Ge4C in R3m, (0001) biaxial strain, ε = +2% | r2SCAN meta-GGA | volume: 19.0 Å³/atom
potassium metaarsenate in R-3 | r2SCAN meta-GGA | formation energy: -1.63 eV/atom